First-principles data

LDA predicts that trigonal EuCd2P2 (P-3m1) (P = 6 GPa) has a largest spin moment on one atom of 6.698 μB.